First-principles data

[r2SCAN+U] CrVO₃ (space group P1, no. 1): elastic constant (C45) = -1.3 GPa, elastic constant (C46) = -3.0 GPa, elastic constant (C56) = 2.6 GPa
[DFT-r2SCAN] Mn₂Fe₂Co₂GaAl (space group P4̄m2, no. 115): net magnetic moment = 0.74 μB per atom
[DFT-r2SCAN] HfMn₄Zn (space group F4̄3m, no. 216): shear modulus = 66.5 GPa, Young's modulus = 149 GPa, Poisson ratio = 0.12, density = 8.73 g/cm³, hydrostatic bulk modulus = 64.7 GPa, universal anisotropy index = 0.10
[DFT-r2SCAN] SrPd₃Be₂ (space group P6/mmm, no. 191): unscreened plasma energy of free electrons = 5.35 eV, least unscreened plasma energy over polarisations = 3.82 eV, lowest plasmon = 12.27 eV, plasmonic quality −ε1/ε2 at 633 nm = 0.35, sunlight absorbed by an opaque piece = 36 %, daylight through a 10 nm film = 25 %
[DFT-r2SCAN] MgTiZn4 (space group Pmmm): quadrupole coupling size (Ti) = 24.4 MHz, highest NQR line (Ti) = 5.23 MHz
[DFT-r2SCAN] Mn5Rh6Sb (space group Immm): magnetisation = 1.51 T, spin polarisation at Fermi level = 45 %
[DFT-r2SCAN] Sc₄ZrZn (space group P4/mmm, no. 123): net magnetic moment = 0.00 μB per atom
[DFT-r2SCAN] Mn₂Pd₃Al (space group P2/m, no. 10): elastic constant (C46) = 21.0 GPa
[r2SCAN+rVV10] La6As2SeS3 (space group C2/m): absorption of a small sphere in water (400 to 700 nm) = 13 μm²/μm³, absorption of a small sphere in water (700 to 1350 nm) = 29 μm²/μm³
[r2SCAN+U] Rb₂Ni₃InF₁₂ (space group R3̄m, no. 166): states at the Fermi level per eV per atom of its element (Ni 3d) = 0.067, states at the Fermi level per eV per atom of its element (In 5s) = 0.00, states at the Fermi level per eV per atom of its element (In 5p) = 0.00, states at the Fermi level per eV per atom of its element (F 2p) = 0.018
[r2SCAN+rVV10] Na₂Sr₃CeS₆ (space group C2/m, no. 12): formation energy = -2.11 eV per atom
[DFT-r2SCAN] Ta₄NbSn₂ (space group R3̄m, no. 166): mean interband ε2 from 800 to 2500 nm = 39